amorphous SiO2 with 4.1 OH per nm², reaction [C4H9O3P]H* + Mo(NtBu)2(NMe2)2 → [C4H9O3P]Mo(NtBu)2(NMe2)* + HNMe2 (Mo(NtBu)2(NMe2)2 = bis(tert-butylimido)bis(dimethylamido)molybdenum) at a full inhibitor layer of butylphosphonic acid (bound by BuPO3H2 + OH* → PC4H10O3* + H2O; 3.4 per nm²), 1.45 nm² cell, gas at 10 Pa by transition-state theory on ωB97M-V//r2SCAN+rVV10 (remark: not checked against measurements; from a constrained structure, not a true saddle; one patch of a glass that a learned potential made; the slab has a lower form; with estimated vibrations) -> lg(k/s⁻¹) for the reaction starting from the adsorbed state, 250 °C 8.1, common logarithm of the rate coefficient for the reverse process (per second) at 250 °C 12.0, log10 γ (γ = reaction probability per collision) at 250 °C -2.4
amorphous Si3N4 with 4.3 NH2 and 4.3 NH per nm², reaction Ru(PhEt)(Et-chd) → Ru(PhEt)* + Et-chd (Ru(PhEt)(Et-chd) = (1-ethyl-1,4-cyclohexadiene)(ethylbenzene)ruthenium) at a full inhibitor layer of acetic acid (bound by AcOH + NH2* → C2H3O2* + NH3; 4.3 per nm²), 1.16 nm² cell, gas at 10 Pa by transition-state theory on rev-vdW-DF2//r2SCAN+rVV10 (remark: not checked against measurements; crowded by its periodic images; from a constrained structure, not a true saddle; its edge-sharing tetrahedra may be unusually reactive; one patch of a glass that a learned potential made; the products lie above the transition state; the slab has a lower form; with estimated vibrations) -> lg(k/s⁻¹) for the reaction starting from the adsorbed state, 250 °C -11.7
bare Ru(0001), reaction [CH3S]* + Ru(tmm)(CO)3 → [CH3S]Ru(tmm)(CO)2* + CO (Ru(tmm)(CO)3 = tricarbonyl(trimethylenemethane)ruthenium) at a full inhibitor layer of methanethiol (bound by MeSH → CH3S* + ½ H2; 6.3 per nm²), less one molecule per cell,, 1.57 nm² cell, gas at 10 Pa by transition-state theory on rev-vdW-DF2//r2SCAN+rVV10 (remark: not checked against measurements; a spectator ligand has slipped on or left its metal; from a constrained structure, not a true saddle; with estimated vibrations) -> lg(k/s⁻¹) for the reaction starting from the adsorbed state, 250 °C 7.8
Si(100)-(2×1) with two Cl per dimer, one on each dimer atom, reaction HfCl4 → HfCl3* + Cl* (opening one of the surface's Si-Si bonds), 10 Pa gas pressure, 1.18 nm² cell by transition-state theory on optB88-vdW//r2SCAN+rVV10 (remark: r2SCAN+rVV10 missed its lab check on sticking probabilities; a higher saddle may lie on the way; a lower path may exist; the saddle covers only part of the step; with estimated vibrations) -> lg(k/s⁻¹) for the reaction starting from the adsorbed state, 250 °C -10.2
bare TiN(100) surface, reaction Mo(PhEt)2 → Mo(PhEt)* + PhEt* (Mo(PhEt)2 = bis(ethylbenzene)molybdenum), 10 Pa gas pressure, 1.16 nm² cell by transition-state theory on optB88-vdW//r2SCAN+rVV10 (remark: r2SCAN+rVV10 missed its lab check on sticking probabilities; from a constrained structure, not a true saddle; with estimated vibrations) -> lg(k/s⁻¹) for the reaction starting from the adsorbed state, 250 °C 2.1
amorphous HfO2 with 6.7 OH per nm², reaction C6H11* + H2 → C6H12 + H* at a full inhibitor layer of 3-hexyne (bound by hexyne + H* → C6H11*; 2.5 per nm²), 1.19 nm² cell, gas at 10 Pa by transition-state theory on optB88-vdW//r2SCAN+rVV10 (remark: r2SCAN+rVV10 missed its lab check on layers' densities and losses; a higher saddle may lie on the way; one patch of a glass that a learned potential made; with estimated vibrations) -> lg(k/s⁻¹) for the reaction starting from the adsorbed state, 250 °C -17.1
Cu(111) (clean surface), reaction [C5H4N]* + HfI4 → I* + [C5H4N]HfI3* at a full inhibitor layer of pyridine (bound by pyridine → C5H4N* + ½ H2; 4.7 per nm²), 10 Pa gas pressure, 1.48 nm² cell by transition-state theory on optB88-vdW//r2SCAN+rVV10 (remark: not checked against measurements; a higher saddle may lie on the way; from a constrained structure, not a true saddle; with estimated vibrations) -> lg(k/s⁻¹) for the reaction starting from the adsorbed state, 250 °C -14.7
amorphous Al₂O₃ with 7.2×10¹⁴ OH/cm², reaction HfCp2Cl2 → Hf(C5H5)2Cl* + Cl* (HfCp2Cl2 = dichlorobis(cyclopentadienyl)hafnium), 10 Pa gas pressure, 1.11 nm² cell by transition-state theory on ωB97M-V//r2SCAN+rVV10 (remark: r2SCAN+rVV10 missed its lab check on sticking probabilities; one patch of a glass that a learned potential made; the slab has a lower form) -> lg(k/s⁻¹) for the reaction starting from the adsorbed state, 250 °C 10.1
amorphous WO3 with 4.1 OH per nm² (a model of tungsten's native oxide), reaction MoCl5 → MoCl4* + Cl* at a full inhibitor layer of bis(dimethylamino)dimethylsilane (bound by SiMe2(NMe2)2 + 2 H* → SiC4H13N* + C2H7N; 2.0 per nm²), less one molecule per cell,, 1.46 nm² cell, gas at 10 Pa by transition-state theory on rev-vdW-DF2//r2SCAN+rVV10 (remark: not checked against measurements; an unconfirmed saddle; one patch of a glass that a learned potential made; with estimated vibrations) -> lg(k/s⁻¹) for the reaction starting from the adsorbed state, 400 °C 5.9
amorphous TiO2 with 4.1 OH per nm², reaction Ru(tmm)(CO)3 → Ru(tmm)(CO)2* + CO (Ru(tmm)(CO)3 = tricarbonyl(trimethylenemethane)ruthenium) at a full inhibitor layer of butanethiol (bound by BuSH + OH* → C4H9S* + H2O; 2.7 per nm²), less one molecule per cell,, 1.46 nm² cell, gas at 10 Pa by transition-state theory on HSE06-D3(BJ)//r2SCAN+rVV10 (remark: not checked against measurements; from a constrained structure, not a true saddle; one patch of a glass that a learned potential made; with estimated vibrations) -> lg(k/s⁻¹) for the reaction starting from the adsorbed state, 250 °C -5.6
NH₂/NH₃-terminated AlN(0001), with NH₂ on 3/4 and NH₃ on 1/4 of the topmost Al atoms, reaction N-H* + Hf(MeCp)2Me2 → N-Hf(MeCp)Me2* + MeCpH (Hf(MeCp)2Me2 = dimethylbis(methylcyclopentadienyl)hafnium), 10 Pa gas pressure, 1.00 nm² cell by transition-state theory on optB88-vdW//r2SCAN+rVV10 (remark: r2SCAN+rVV10 missed its lab check on sticking probabilities; a higher saddle may lie on the way; a lower path may exist; crowded by its periodic images; the polar slab has an unscreened field; with estimated vibrations) -> lg(k/s⁻¹) for the reaction starting from the adsorbed state, 250 °C -12.1
hydroxylated monoclinic ZrO2(-111), with 4.5 bridging OH per nm², reaction O-H* + Ru(EtCp)2 → O-Ru(EtCp)* + EtCpH (Ru(EtCp)2 = bis(ethylcyclopentadienyl)ruthenium) at a full inhibitor layer of butylphosphonic acid (bound by BuPO3H2 + OH* → PC4H10O3* + H2O; 4.5 per nm²), less one molecule per cell,, 1.33 nm² cell, gas at 10 Pa by transition-state theory on HSE06-D3(BJ)//r2SCAN+rVV10 (remark: not checked against measurements; from a constrained structure, not a true saddle; the reference layer relaxed to a lower form; with estimated vibrations) -> lg(k/s⁻¹) for the reaction starting from the adsorbed state, 250 °C -41.2
W(110) (clean surface), reaction HfCp(NMe2)3 → Hf(C5H5)(NMe2)2* + NMe2* (HfCp(NMe2)3 = (cyclopentadienyl)tris(dimethylamido)hafnium) at a full inhibitor layer of thiophene (bound by thiophene → C4H4S*; 2.7 per nm²), 10 Pa gas pressure, 1.48 nm² cell by transition-state theory on rev-vdW-DF2//r2SCAN+rVV10 (remark: not checked against measurements; other bonds change too; with estimated vibrations) -> lg(k/s⁻¹) for the reaction starting from the adsorbed state, 250 °C -3.2
Mo(110) (clean surface), reaction Ru(EtCp)2 → Ru(EtCp)* + EtCp* (Ru(EtCp)2 = bis(ethylcyclopentadienyl)ruthenium) at a full inhibitor layer of butylphosphonic acid (bound by BuPO3H2 → PC4H10O3* + ½ H2; 5.9 per nm²), 10 Pa gas pressure, 1.54 nm² cell by transition-state theory on optB88-vdW//r2SCAN+rVV10 (remark: not checked against measurements; a structure isn't fully relaxed; a surface atom is drawn up, over an unknown barrier; from a constrained structure, not a true saddle; its electronic state is in doubt; with estimated vibrations) -> lg(k/s⁻¹) for the reaction starting from the adsorbed state, 250 °C -73.5
Si0.5Ge0.5(100)-(2×1), with one H on each dimer atom, reaction PCl3 → PCl2* + Cl* (opening one of the surface's Si-Ge bonds), 1.22 nm² cell, gas at 10 Pa by transition-state theory on ωB97M-V//r2SCAN+rVV10 (remark: r2SCAN+rVV10 missed its lab check on sticking probabilities; a lower path may exist; one random arrangement of the alloy; with estimated vibrations) -> lg(k/s⁻¹) for the reaction starting from the adsorbed state, 250 °C -4.0
amorphous MoO3 with 4.1 OH per nm² (a model of molybdenum's native oxide), reaction Hf(NMe2)4 → Hf(NMe2)3* + NMe2* (Hf(NMe2)4 = tetrakis(dimethylamido)hafnium) at a full inhibitor layer of (dimethylamino)trimethylsilane (bound by SiMe3(NMe2) + H* → SiC3H9* + C2H7N; 2.7 per nm²), 1.46 nm² cell, gas at 10 Pa by transition-state theory on optB88-vdW//r2SCAN+rVV10 (remark: not checked against measurements; a surface atom is drawn up, over an unknown barrier; from a constrained structure, not a true saddle; one patch of a glass that a learned potential made; with estimated vibrations) -> lg(k/s⁻¹) for the reaction starting from the adsorbed state, 250 °C 1.7
Cu native-oxide surrogate, Cu₂O(100) with 5.6 bridging OH per square nanometer, reaction O-H* + HfCl4 → O-HfCl3* + HCl at a full inhibitor layer of (dimethylamino)trimethylsilane (bound by SiMe3(NMe2) + H* → SiC3H9* + C2H7N; 2.8 per nm²), 10 Pa gas pressure, 1.43 nm² cell by transition-state theory on HSE06-D3(BJ)//r2SCAN+rVV10 (remark: not checked against measurements; from a constrained structure, not a true saddle; the products lie above the transition state; with estimated vibrations) -> lg(k/s⁻¹) for the reaction starting from the adsorbed state, 250 °C 0.9
amorphous Ta₂O₅ with 4.7×10¹⁴ OH/cm², reaction O-H* + HfCpCl3 → O-HfCl3* + CpH (HfCpCl3 = trichloro(cyclopentadienyl)hafnium), 10 Pa gas pressure, 1.27 nm² cell by transition-state theory on ωB97M-V//r2SCAN+rVV10 (remark: r2SCAN+rVV10 missed its lab check on sticking probabilities; includes a surface proton's move; one patch of a glass that a learned potential made; other bonds change too; the slab has a lower form; with estimated vibrations) -> lg(k/s⁻¹) for the reaction starting from the adsorbed state, 250 °C -1.5